Simulation summary

compound, symmetry, system, lab value, functional, remark, result
Sc4PdPt3Sb4, P-43m, -, -, DFT (PBEsol), -, electron band mass 0.97 m_e
Ta2Nb2C3, R3m, "manganese incorporated on the niobium sublattice (Mn_Nb) (3-fold site), on 1 of 8 sublattice sites", -, r2SCAN+rVV10, -, energy of substitution 1.05 eV
vacancy-ordered double perovskite Cs2PbCl6 (110) surface, -, 7.7 Å thick film, -, DFT (PBE), -, calculated E_g^dir 1.618 eV
TiRhCu2Al8, P422, -, -, DFT (PBE), -, density of electronic states g(E) within roughly 0.4 eV on either side of the Fermi level 0.481 states/eV per atom
RhCuF8, Imm2, -, -, DFT (PBEsol), -, calculated band gap E_g 0.00 eV
willemite-II Si3N4, I-43d, "O substituting for N, 12.5% O", undoped Si3N4 (amorphous): band gap = 5.0 eV (approximate value), r2SCAN meta-GGA, -, calculated largest energy gap near the Fermi level 3.723 eV; calculated energy separation between the highest filled and lowest empty states 0.000 eV
rock-salt InP, Fm-3m, "lead incorporated on the indium sublattice (Pb_In), on 1 of 16 sublattice sites", -, DFT (PBEsol), -, unit-cell edge length a 5.477 Å; average distance from the dopant site to its 6 nearest neighbors 2.829 Å; relative change in volume per atom 1.084 %
2H-SiC (10-10) surface, -, 21.4-Å-thick slab passivated with hydrogen, "bulk SiC (3C, F-43m): smallest direct gap = 6.0 eV (298 K)", r2SCAN meta-GGA, -, calculated E_g^dir 3.306 eV
CuAu-ordered CuInSe2, -, "neutral vacancy on the copper sublattice (V_Cu), 32 atoms per supercell, pure elements as reference", -, PET-OMat-S (machine-learned potential), -, E_f 0.34 eV
AgAlSSe, R3m, "antimony incorporated on the selenium sublattice (Sb_Se), at a (0001) biaxial strain of +3% (ordered structure's axes), site fraction 1/7", -, DFT (PBE), -, unit-cell edge length a 4.208 Å; c-axis lattice parameter 19.82 Å; average distance from the dopant site to its 4 nearest neighbors 2.717 Å; relative change in volume per atom 1.329 %
CdPb3Sn2S6, Pm, -, -, PET-MAD-S 1.6 (machine-learned potential), -, cell volume per atom 25.2 A^3/atom
Si3CGe2, Cm, -, -, DFT-LDA, -, density of electronic states g(E) within roughly 0.4 eV on either side of the Fermi level 0.085 states/eV per atom
NbWS4, -, "neutral vacancy on the sulfur sublattice (V_S) (next to 1 Nb and 2 W) in a sheet, 36 atoms/cell", -, DFT (PBEsol), -, vertical height h between the lowest and highest atoms 3.202 Å; average nearest-neighbor outward relaxation at the defect site 0.169 Å; max. displacement of host atoms 0.457 Å
SnMoS4, Pmmn, "sheet, 2 layers", -, PBE+D3(BJ), -, calculated band gap E_g 0.00 eV
In5GaAs6, Cm, "(010) surface, 19.5 Å film", -, DFT (PBE), -, surface energy σ 0.46 J m-2
ZrSi2, Fddd, -, "ZrSi2 (C49, Cmcm): formation enthalpy = -159 kJ/mol (298 K)", DFT (PBEsol), doubtful: it includes the strain energy of another functional's geometry, heat of formation -0.67 eV per atom
Y3ScB8, P6/mmm, -, -, DFT (PBEsol), -, heat of formation -0.68 eV per atom
MnFe2Co (110) surface, P4mm, 6.0 Å thick film, -, r2SCAN meta-GGA, -, calculated band gap E_g 0.00 eV
LaLu3N4, Pm-3m, -, -, DFT-LDA, -, bulk modulus B 178 GPa
PdSeS, Pca21, -, -, r2SCAN meta-GGA, doubtful: it includes the strain energy of another functional's geometry, heat of formation -0.32 eV per atom
TaNbO5, P2/m, "arsenic incorporated on the oxygen sublattice (As_O) (site 5 of 6), doped with 10% arsenic", -, HSE06 hybrid DFT, -, calculated energy separation between the highest filled and lowest empty states 0.000 eV
Sr2GaVO6, Fm-3m, "neutral antisite gallium on the vanadium sublattice (Ga_V), 40 atoms per supercell, pure elements as reference", -, DFT (PBE), -, E_f 5.46 eV
ordered Zn0.5Cd0.5Se, P3m1, "aluminum incorporated on the zinc sublattice (Al_Zn) (site 1 of 2), on 1 of 8 sublattice sites", -, PET-OMat-S (machine-learned potential), -, energy of substitution 0.23 eV
BaAlBO3F2, P-62c, "neutral vacancy on the barium sublattice (V_Ba), 48 atoms/cell", -, r2SCAN meta-GGA, -, total magnetization of the cell 2 μB; maximum atom-resolved spin moment 0.157 μB